A thin (10-10)-oriented layer of Al6PdLa2 (ca. 10 Å thick, in the ordered crystal's own setting, outermost Al sites occupied by In) was studied in vdW-DF-cx, where its density of states within about 0.2 eV of the Fermi level equals 0.485 states/eV per atom.
Within HSEsol, Ru on the Ti site in 1T-titanium(IV) sulfide (space group P-3m1) (substitution level 1/9) (remark: doubtful: the moment doesn't fit the electron count, so bands are partly filled on this k-mesh) is found to have a calculated gap between filled and empty levels of 0.000 eV, a net spin moment of the cell of 1.5 μB and a largest spin moment on one atom of 1.036 μB.
1T-hafnium(IV) selenide was studied in mBEEF, where its calculated widest gap near the Fermi level equals 0.867 eV and its calculated gap between filled and empty levels equals 0.867 eV. Experimentally, it has a band gap of 1.13 eV.
The (100) facet of Zn3Cu2Sc2 (space group C2/m) (8.3 Å thick film) was studied in r²SCAN, where its mean distance to the nearest neighbour equals 2.490 Å, its distance between the film's outermost nuclei equals 6.341 Å and its shortest distance between two atoms equals 2.439 Å.
The (100) facet of SnInAu4Sb2 (space group I4/mmm) (5.6 Å thick film) was studied in optB88-vdW (remark: doubtful: it includes the strain energy of another functional's geometry), where its surface energy equals 0.53 J/m².
The (100) facet of Ga2In3Te3Se2 (space group I4/mmm) (6.2 Å thick film) was studied in HSE06, where its calculated band gap equals 0.00 eV.
Ca2BiS (space group R-3m) was studied in LDA (remark: doubtful: it includes the strain energy of another functional's geometry), where its formation energy equals -1.55 eV per atom.
Within BEEF-vdW, the (11-20) facet of AlB3N4 (space group R3m) (4.0 Å thick film) is found to have a calculated smallest direct gap of 1.030 eV.